{"compound": "exchange reaction ReF6(g) + SiCl4(g) → ReClF5(g) + SiCl3F(g)", "method": "transition-state theory with Eckart tunneling on PW6B95-D3(BJ)//ωB97X-D3(BJ)", "remark": "not checked against measurements; strong spin-orbit coupling is left out", "log₁₀ of the second-order rate constant (cm³ molecule⁻¹ s⁻¹) in the infinite-pressure limit at 100 °C": -31.2, "log₁₀ of the second-order rate constant (cm³ molecule⁻¹ s⁻¹) in the infinite-pressure limit at 200 °C": -27.8, "log₁₀ of the second-order rate constant (cm³ molecule⁻¹ s⁻¹) in the infinite-pressure limit at 300 °C": -25.5, "log₁₀ of the second-order rate constant (cm³ molecule⁻¹ s⁻¹) in the infinite-pressure limit at 400 °C": -23.9}
{"compound": "the gas-phase protolysis Ga(C2H5)(CH3O)2 + CH3OH → Ga(CH3O)3 + C2H6", "method": "transition-state theory with Eckart tunneling on PW6B95-D3(BJ)//ωB97X-D3(BJ)", "remark": "the same calculation in ωB97M-V missed its lab check on rates", "log₁₀ of the second-order rate constant (cm³ molecule⁻¹ s⁻¹) in the infinite-pressure limit at 100 °C": -23.8, "log₁₀ of the second-order rate constant (cm³ molecule⁻¹ s⁻¹) in the infinite-pressure limit at 200 °C": -22.0, "log₁₀ of the second-order rate constant (cm³ molecule⁻¹ s⁻¹) in the infinite-pressure limit at 300 °C": -20.7, "log₁₀ of the second-order rate constant (cm³ molecule⁻¹ s⁻¹) in the infinite-pressure limit at 400 °C": -19.8}
{"compound": "exchange reaction Ta(CH3)3Cl2(g) + SiCl(CH3)3(g) → Ta(CH3)2Cl3(g) + Si(CH3)4(g)", "method": "transition-state theory with Eckart tunneling on r2SCAN-D4//ωB97X-D3(BJ)", "remark": "not checked against measurements", "log₁₀ of the second-order rate constant (cm³ molecule⁻¹ s⁻¹) in the infinite-pressure limit at 100 °C": -40.4, "log₁₀ of the second-order rate constant (cm³ molecule⁻¹ s⁻¹) in the infinite-pressure limit at 200 °C": -35.2, "log₁₀ of the second-order rate constant (cm³ molecule⁻¹ s⁻¹) in the infinite-pressure limit at 300 °C": -31.8, "log₁₀ of the second-order rate constant (cm³ molecule⁻¹ s⁻¹) in the infinite-pressure limit at 400 °C": -29.4}
{"compound": "the gas-phase protolysis Al(CH3)2Cl + CH3C(O)OH → Al(CH3C(O)O)(CH3)2 + HCl", "method": "transition-state theory with Eckart tunneling on r2SCAN-D4//ωB97X-D3(BJ)", "remark": "the same calculation in ωB97M-V missed its lab check on rates; overstated, as the saddle lies below the reactants", "log₁₀ of the second-order rate constant (cm³ molecule⁻¹ s⁻¹) in the infinite-pressure limit at 100 °C": -11.7, "log₁₀ of the second-order rate constant (cm³ molecule⁻¹ s⁻¹) in the infinite-pressure limit at 200 °C": -12.3, "log₁₀ of the second-order rate constant (cm³ molecule⁻¹ s⁻¹) in the infinite-pressure limit at 300 °C": -12.6, "log₁₀ of the second-order rate constant (cm³ molecule⁻¹ s⁻¹) in the infinite-pressure limit at 400 °C": -12.8}